Calculated properties

1. cubic ScRh3 [Pm-3m, no. 221]: PBEsol lowest zone-centre optic mode frequency (negative when imaginary) 153.3 1/cm
2. monoclinic InBiS4 [P2/c, no. 13]: r²SCAN lowest zone-centre optic mode frequency (negative when imaginary) -60.58 1/cm
3. orthorhombic In2Al3As3Bi2 [Imm2, no. 44]: PBEsol lowest zone-centre optic mode frequency (negative when imaginary) 20.97 1/cm
4. rhombohedral KNa2Au3BiSb [R3m, no. 160]: LDA lowest zone-centre optic mode frequency (negative when imaginary) 40.79 1/cm
5. cubic V3CrRu4 [Im-3m, no. 229]: PBEsol lowest zone-centre optic mode frequency (negative when imaginary) -85.40 1/cm
6. tetragonal HfCoGe2 [P4/nmm, no. 129], +4.5% biaxial strain parallel to (110), zero out-of-plane strain: HSE06 lowest zone-centre optic mode frequency (negative when imaginary) 75.09 1/cm
7. TiRhCuGa [F-43m]: HSE06 lowest zone-centre optic mode frequency (negative when imaginary) 103.3 1/cm
8. Al3NP2 [P63mc]: PBEsol lowest zone-centre optic mode frequency (negative when imaginary) 57.05 1/cm
9. cubic Ti6CuPd [Pm-3, no. 200]: EAM (force field) lowest zone-centre optic mode frequency (negative when imaginary) 64.66 1/cm
10. hexagonal LaIrZn [P-6m2, no. 187]: PBEsol lowest zone-centre optic mode frequency (negative when imaginary) 69.41 1/cm
11. tetragonal MnGaGe [P4/nmm, no. 129], [100] axis strained uniaxially by -1.6%: HSE06 (remark: doubtful) lowest zone-centre optic mode frequency (negative when imaginary) 80.81 1/cm
12. orthorhombic MnIr5 [Cmmm, no. 65]: MACE-MPA-0 (machine-learned potential) lowest zone-centre optic mode frequency (negative when imaginary) 98.30 1/cm